| crystal | case | method | remark | Fermi energy relative to the Si VBM at which charge states +2 and 0 are equally stable [eV] |
|---|---|---|---|---|
| interstitial Si near the interface of HfO2/SiO2 on Si(001) | 2.6 Å into the amorphous SiO2 from interface 1, the upper (001) face of Si against SiO2, bonded to 2 O at charge +2, bonded to 1 O + 2 Si at charge -2 | TASK | one site in one model; one charge is only metastable; includes a wider rearrangement of the stack; the defect moves or rebonds away from this site; its depth differs with its charge; the same calculation in HSE06 missed its lab check | -0.82 |